Simulation summary

Task: estimate the harmonic transition-state theory on r2SCAN+rVV10//rev-vdW-DF2 result for the surface reaction CH$_3$I(ads) → CH$_3$(ads) + I(ads) on C49-TiSi$_2$(021) with Si termination (lattice parameters a < c < b) (remark: the same calculation in rev-vdW-DF2 missed its lab check on barriers).
Answer: log10 of the forward rate constant in s⁻¹ (200 °C) 6.6, log10 of the forward rate constant in s⁻¹ (300 °C) 7.7, log10 of the forward rate constant in s⁻¹ (400 °C) 8.5, log10 of the backward rate constant in s⁻¹ (300 °C, per site at unit coverages) -11.9 and log10 of the reaction probability per collision from the gas (300 °C) -3.2